Computed values

Ta2VN3 (space group P-62m) was studied in MACE-MPA-0 (machine-learned potential), where its elastic constant C44 equals 97.19 GPa, its Poisson's ratio (Voigt–Reuss–Hill average) equals 0.445, its polycrystalline longitudinal sound velocity equals 6.286 km/s, its shear sound speed (polycrystalline) equals 1.974 km/s and its elastic Debye temperature θD equals 303.3 K. 3C-SiC (space group F-43m) was studied in GGA-PBE, where its formation enthalpy equals -0.27 eV/atom. In experiments on SiC (F-43m), the formation enthalpy is -65.3 kJ/mol (β, cubic, 298 K).